First-principles data

With DFT-HSE06, we obtain for a Mn-for-Al substitution in wurtzite AlN (charge state +2, S = 1, approximately C_3v symmetry) a net unpaired spin on all aluminum atoms combined of 0.07 electrons, a net unpaired spin on all manganese atoms combined of 2.21 electrons and a net unpaired spin on all nitrogen atoms combined of -0.28 electrons.
With r²SCAN on HSE06 geometries, we obtain for a Pt-for-Al substitution in α-Al2O3 (spin-1 center in the -1 charge state, symmetry close to C3) a net unpaired spin on all aluminum atoms combined of 0.00 electrons, a net unpaired spin on all oxygen atoms combined of 0.67 electrons and a net unpaired spin on all platinum atoms combined of 1.33 electrons.